Calculated properties

When monoclinic BiNaO2 (Cc) is calculated with r2SCAN+rVV10, the net magnetic moment μ is 0.00 Bohr magnetons per atom. We ran r2SCAN on monoclinic AgPt3O (Pm) and found that its net magnetic moment μ is 0.00 Bohr magnetons per atom. We ran r2SCAN on monoclinic GaLaO2 (P21/m) and found that its net magnetic moment μ is 0.00 Bohr magnetons per atom. When orthorhombic MgAgLaSe3 (Pmmn) is calculated with r2SCAN+rVV10, the net magnetic moment μ is 0.00 Bohr magnetons per atom.